Simulation summary

Within r2SCAN on HSE06 geometries, a substitutional Al impurity adjacent to a substitutional S impurity in silicon-I (charge 0, spin 1/2, about Cs symmetry, nucleus: Si with 4 Si at 2.35 to 2.36 Å, 5.77 Å from the atom with the most spin, mean of 2 alike) is found to have an integrated spin magnetization in the atom's Voronoi volume of 0.018 electrons.